ZnTl2Cl2F2 (space group C2/m) by r²SCAN+rVV10 => electron mass (at 11° from a) 0.36 m_e, electron mass (across that direction) 0.47 m_e
SnCuNi2 (space group Pmmn) by r²SCAN => mean Bader basin volume (Ni) 12.1 Å³, mean Bader basin volume (Cu) 11.7 Å³, mean Bader basin volume (Sn) 15.8 Å³
U2LuN2Se3 (space group I4/mmm) by r²SCAN => magnetic moment 0.00 μB/atom
Al3CoSc2 (space group P63/mmc) by r²SCAN => bulk modulus 109 GPa
CuPtRhTi (space group Pmmm) by r²SCAN => reflectance (450 nm) 69 %, reflectance (550 nm) 67 %, reflectance (633 nm) 64 %, reflectance (650 nm) 63 %
AlSHSe (space group Cm) by r²SCAN+rVV10 => mean Bader charge (Al) 2.25 e, mean Bader charge (H) 0.03 e, mean Bader charge (Se) -1.49 e, mean Bader charge (S) -0.79 e
BiAg6F12 (space group P-1) by r²SCAN => electron effective mass 14.00 m_e
Y4Ni2InGe4 (space group C2/m) by r²SCAN => permittivity at 633 nm (ε1) 5.0, permittivity at 633 nm (ε2) 21